When an O vacancy with 2 N in place of 2 O beside it near the interface of orthorhombic HfO2(100) on amorphous SiO2 (offset 0.7 Å from interface no. 1 toward the interior of the orthorhombic HfO₂) is calculated with DFT (r2SCAN) (remark: one site in one model; the defect moves or rebonds away from this site; includes a wider rearrangement of the stack; the same calculation in HSE06 missed its lab check), the ε(0/-2) − E_VBM (orthorhombic HfO₂) is 4.56 eV. When V_O near the orthorhombic HfO₂(100)/amorphous Al₂O₃ interface (interface 2, 2.8 Å deep in orthorhombic HfO₂, Hf coordination 4) is calculated with DFT (r2SCAN) (remark: one site in one model; a metastable level in HSE06; a nearby site is lower; a lower state of another sort isn't counted; the same calculation in HSE06 missed its lab check), the ε(+2/+1) − E_VBM (orthorhombic HfO₂) is 2.99 eV.